BiIn2S4 (P4/nnc) / r2SCAN+rVV10 / percent change of axes for 1 percent of volume (a): 0.42 / percent change of axes for 1 percent of volume (c): 0.17
Ba3Ga2HfO8 (P-3m1), p-type transport / HSE06 with spin–orbit coupling / Seebeck coefficient at 300 K (doping 1e+18 per cm³): 717 μV/K / Seebeck coefficient at 300 K (doping 1e+19 per cm³): 518 μV/K / Seebeck coefficient at 300 K (doping 1e+20 per cm³): 322 μV/K / Seebeck coefficient at 300 K (doping 1e+21 per cm³): 138 μV/K
Ge2ON2 (Imm2) / r²SCAN / electronic permittivity: 3.87 / ionic permittivity: 3.43 / refractive index: 1.97 / birefringence: 0.143 / reflectance below the gap: 0.106 / electronic polarisability: 8.04 Å³ per formula unit [lab value: Ge2ON2 (phase not stated): refractive index = 1.8 (film, GeO2 layer nitrided by long ammonia anneal)]
defect chalcopyrite HgGa2S4 (I-4), p-type transport / r2SCAN with spin–orbit coupling / highest power factor over relaxation time (300 K): 30 ×10¹⁰ W/(m K² s) / highest power factor over relaxation time (600 K): 54 ×10¹⁰ W/(m K² s) / highest power factor over relaxation time (900 K): 62 ×10¹⁰ W/(m K² s)